DFT results

We ran transition-state theory on rev-vdW-DF2//r²SCAN+rVV10 on the reaction Ru(CO)3(tmm·H)* + H2 → RuH(CO)3* + tmm·H2 on methylated amorphous SiO2 (a model of SiOCH), with 2.8 Si-CH3 and 1.4 OH per nm², carrying the product of O-H* + Ru(tmm)(CO)3 → O-Ru(CO)3(tmm·H)* (1.45 nm² surface unit cell, gas-phase pressure of 10 Pa) (remark: not checked against measurements; one patch of a glass that a learned potential made; the precursor's own reaction is doubtful; the slab may have a lower form) and found that its log10 of the net rate per site in s⁻¹, ignoring competing reactions (150 °C) is -10.8, its log10 of the net rate per site in s⁻¹, ignoring competing reactions (250 °C) is -8.2, its log10 of the net rate per site in s⁻¹, ignoring competing reactions (350 °C) is -6.4 and its log10 of the net rate per site in s⁻¹, ignoring competing reactions (450 °C) is -5.1.
We ran transition-state theory on r²SCAN+rVV10 on the reaction Ru(tmm)(CO)3 → Ru(tmm)(CO)2* + CO* (Ru(tmm)(CO)3 = tricarbonyl(trimethylenemethane)ruthenium) at a full inhibitor layer of iodoethane (bound by EtI → C2H4* + I* + ½ H2; 2.5 per nm²) on clean Ru(0001) surface (1.57 nm² surface unit cell, gas-phase pressure of 10 Pa) (remark: not checked against measurements; from a constrained structure, not a true saddle; the inhibitors move aside, over an unknown barrier; the top may be a constrained point on the way into the layer; with estimated vibrations) and found that its log10 of the net rate per site in s⁻¹, ignoring competing reactions (150 °C) is -7.4, its log10 of the net rate per site in s⁻¹, ignoring competing reactions (250 °C) is -6.1 and its log10 of the net rate per site in s⁻¹, ignoring competing reactions (350 °C) is -5.3.
We ran transition-state theory on r²SCAN+rVV10 on the reaction N-H* + Ru(tmm)(CO)3 → N-Ru(CO)3(tmm·H)* (Ru(tmm)(CO)3 = tricarbonyl(trimethylenemethane)ruthenium) at a full inhibitor layer of acetic acid (bound by AcOH + NH2* → C2H3O2* + NH3; 4.3 per nm²) on amorphous Si<sub>3</sub>N<sub>4</sub> film surface with NH<sub>2</sub> and NH site densities of 4.3 and 4.3 nm⁻², respectively (1.16 nm² surface unit cell, gas-phase pressure of 10 Pa) (remark: not checked against measurements; its edge-sharing tetrahedra may be unusually reactive; one patch of a glass that a learned potential made; other bonds change too; the product can fall back, so it assumes a further step that takes 1 s; the slab has a lower form; with estimated vibrations) and found that its log10 of the net rate per site in s⁻¹, ignoring competing reactions (150 °C) is -24.6, its log10 of the net rate per site in s⁻¹, ignoring competing reactions (250 °C) is -22.1 and its log10 of the net rate per site in s⁻¹, ignoring competing reactions (350 °C) is -20.7.
We ran transition-state theory on rev-vdW-DF2//r²SCAN+rVV10 on the reaction [C5H9O2]* + Hf(NMe2)4 → NMe2* + [C5H9O2]Hf(NMe2)3* (Hf(NMe2)4 = tetrakis(dimethylamido)hafnium) at a full inhibitor layer of pivalic acid (bound by tBuCOOH + OH* → C5H9O2* + H2O; 3.3 per nm²), less one molecule per cell, on amorphous HfO2 with 6.7 OH per nm² (1.19 nm² cell, gas at 10 Pa) (remark: not checked against measurements; from a constrained structure, not a true saddle; in the adsorbed product the ligand only bridges to the surface; one patch of a glass that a learned potential made; the product can fall back, so it assumes a further step that takes 1 s; with estimated vibrations) and found that its log10 of the net rate per site in s⁻¹, ignoring competing reactions (150 °C) is -20.1, its log10 of the net rate per site in s⁻¹, ignoring competing reactions (250 °C) is -20.2 and its log10 of the net rate per site in s⁻¹, ignoring competing reactions (350 °C) is -20.3.
We ran transition-state theory on optB88-vdW//r²SCAN+rVV10 on the reaction O-H* + WF6 → O-WF5* + HF at a full inhibitor layer of bis(dimethylamino)dimethylsilane (bound by SiMe2(NMe2)2 + H* → SiC4H12N* + C2H7N; 1.8 per nm²) on amorphous Al2O3 with 7.2 OH per nm² (1.11 nm² cell, gas at 10 Pa) (remark: not checked against measurements; from a constrained structure, not a true saddle; one patch of a glass that a learned potential made; the slab has a lower form; the top may be a constrained point on the way into the layer; with estimated vibrations) and found that its log10 of the net rate per site in s⁻¹, ignoring competing reactions (250 °C) is -1.8, its log10 of the net rate per site in s⁻¹, ignoring competing reactions (400 °C) is -1.3 and its log10 of the net rate per site in s⁻¹, ignoring competing reactions (550 °C) is -0.9.
When the reaction AlMe3 → AlMe2* + Me* (AlMe3 = trimethylaluminium) at a full inhibitor layer of aniline (bound by aniline → C6H6N* + ½ H2; 2.0 per nm²) on clean W(110) surface (1.48 nm² surface unit cell, gas-phase pressure of 10 Pa) is calculated with transition-state theory on r²SCAN+rVV10 (remark: not checked against measurements; the product can fall back, so it assumes a further step that takes 1 s; with estimated vibrations), the log10 of the net rate per site in s⁻¹, ignoring competing reactions (150 °C) is 4.5, the log10 of the net rate per site in s⁻¹, ignoring competing reactions (250 °C) is 2.6 and the log10 of the net rate per site in s⁻¹, ignoring competing reactions (350 °C) is -0.2.